Calculated properties

With HSE06, we obtain for Br1 Co1 F1 (Pmn2_1) a calculated E_g^dir of 3.36 eV.